amorphous InGaZnO4 of low density (5.24 g/cm³), Zn atom (bonded to 4 O; 2.47 Å from the defect) at interstitial H (charge +1; as a hydroxyl; nearest metals Zn at 2.4 Å, Zn at 2.5 Å, In at 2.7 Å, Ga at 3.5 Å and In at 3.6 Å) by LAK on r2SCAN geometries (remark: such values missed their lab check; a learned potential made the glass) => ⁶⁷Zn quadrupole coupling constant (C_Q) 20.2 MHz